First-principles data

Calculations on a B_C center (site 7 of 8) in W₃Si₅C₈ (Pm, no. 6) (1 of 16 replaced) with r2SCAN meta-GGA yield a substitution energy of 0.68 eV.